Computed values

| Formula | Symmetry | Case | Theory | Remark | E_surf [J m⁻²] |
|---|---|---|---|---|---|
| Ca3In4La(0001) surface | R-3m | - | r2SCAN+rVV10 | - | 0.9 |
| Mg2O7Ta2(010) surface | C2/m | - | DFT-r2SCAN | - | 0.8 |
| TiP-type AsHf(10-10) surface | P63/mmc | - | DFT-r2SCAN | - | 1.2 |
| AgAsSe(010) surface | Pnma | - | DFT-r2SCAN | - | 0.3 |
| rhombohedral AlO3Pr(10-14) surface | - | - | DFT-r2SCAN | - | 1.6 |
| In2SnS | I-42d | (102) surface | r2SCAN+rVV10 | - | 0.6 |
| NaNbO2(10-10) surface | P63/mmc | - | DFT-r2SCAN | - | 1.6 |
| AsCu3(210) surface | Pm-3m | - | DFT-r2SCAN | - | 0.8 |
| Be4Ru(110) surface | Cmcm | - | DFT-r2SCAN | - | 2.4 |
| CuInMg2Se4(120) surface | Pmn21 | - | DFT-r2SCAN | - | 0.4 |
| GaPt2Zn(112) surface | P4/mmm | - | r2SCAN+rVV10 | - | 1.6 |
| HgCd2S3 | Cc | (13-3) surface | DFT-r2SCAN | - | 0.4 |
| Fe6GeRh(112) surface | P4/mmm | - | DFT-r2SCAN | - | 2.1 |
| N2O(211) surface | Pnma | - | r2SCAN+rVV10 | - | 0.1 |
| AuSc3O6 | P-1 | (110) surface | DFT-r2SCAN | - | 0.8 |
| CaCdPb(11-21) surface | P-62m | - | DFT-r2SCAN | - | 0.7 |
| AgInTe3Zn(010) surface | Cm | - | r2SCAN+rVV10 | - | 0.4 |
| GaIn2Na(112) surface | P4/mmm | - | r2SCAN+rVV10 | - | 0.6 |
| Ca4GeO6(01-11) surface | R-3c | - | DFT-r2SCAN | - | 1.3 |
| Hf4HgRh(001) surface | P4/mmm | - | DFT-PBEsol | - | 1.5 |
| O4WZn2(101) surface | Imm2 | - | DFT-r2SCAN | may be polar | 0.9 |
| DyCd2 | P6/mmm | (11-22) surface | DFT-r2SCAN | - | 1.0 |
| Zr3VFe8 | R3m | (10-14) surface | DFT-r2SCAN | - | 2.5 |
| 8H-BaMnO3(10-12) surface | P63/mmc | - | r2SCAN+U | may be polar | 1.1 |
| Ru4U2Y3(001) surface | C2/m | - | DFT-r2SCAN | - | 1.4 |
| β-O2Se(210) surface | - | - | r2SCAN+rVV10 | perhaps lowered by a distortion | 0.4 |
| Co12Lu2P7(20-21) surface | P-6 | - | DFT-r2SCAN | - | 2.1 |
| B4Mo3Ti3(010) surface | Amm2 | - | DFT-r2SCAN | - | 3.4 |
| GaScTe3(010) surface | Cmc21 | - | r2SCAN+rVV10 | - | 0.1 |
| GaHfRu(11-20) surface | P-62m | - | DFT-r2SCAN | - | 2.0 |
| AlLa5O13Si2(011) surface | Pm | - | DFT-r2SCAN | - | 1.2 |
| B4Co4ThY(001) surface | P4/mmm | spin-unpolarized | DFT-r2SCAN | - | 2.0 |